With r2SCAN on HSE06 geometries, we obtain for the (Zn(Ga) + Fe(Ga)) complex in α-GaN (charge 0, spin 2, about C1 symmetry, nucleus: Fe with 4 N at 1.87 to 1.95 Å, part of the defect and with the most spin) (remark: transition-metal guests' couplings missed their lab check; the orbital term is left out, and may be large) an isotropic hyperfine constant a of iron-57 of -10.8 MHz and a ⁵⁷Fe dipolar hyperfine parameter A_dip (A∥ = A_iso + 2A_dip) of 2.14 MHz.